DFT results

[HSEsol] ordered Al0.5In0.5P0.5As0.5 [I2_12_12_1] (remark: doubtful: it includes the strain energy of another functional's geometry): energy of mixing from In2PAs and Al2PAs in the P-4m2 structure = -2.112 meV/atom